Calculated properties

With r²SCAN+rVV10, we obtain for Pb₂AcIClF₅ (C2) a volumetric mass density of 7.74 g/cm3, an E_hull (compound itself excluded from the hull) of 45 meV/atom and a cohesive energy per atom of 4.66 eV per atom.
Calculations on Li₆Nb₅WOF₃₅ (P1) with G₀W₀@r²SCAN yield a calculated fundamental band gap from G₀W₀ of 5.15 eV.
Calculations on La₃Al₄ (Cmcm) with DFT-r2SCAN yield a G-modulus of 28 GPa and an elastic modulus (E) of 70 GPa.
With DFT-r2SCAN, we obtain for Ni₂Cu (Pmmn) a formation energy from the elements of 0.03 eV per atom.
Calculations on Ti₂SnO₆ (P3̄1m) with DD-r²SCANH with spin-orbit coupling yield an Eg^dir − Eg (DD-r2SCANH) of 0.48 eV.
With DFT-r2SCAN, we obtain for Nb₆Si₅(001) (Ibam) (remark: on (001), next to Nb) an energy barrier for H₂O dissociation from the molecularly adsorbed state (r²SCAN) of 0.45 eV, a r2SCAN dissociative adsorption energy of H₂O (adjacent fragments) of -2.25 eV and a DFT-r2SCAN transition-state energy for bond cleavage in H₂O of -0.59 eV.
With r²SCAN+rVV10, we obtain for AsS₃ (P1) a magnetization M of 0.00 μ_B/atom.
With DFT-r2SCAN, we obtain for FeSi-type manganese monosilicide(100) a ΔE_ads of undissociated H₂O at the r²SCAN level of -0.69 eV.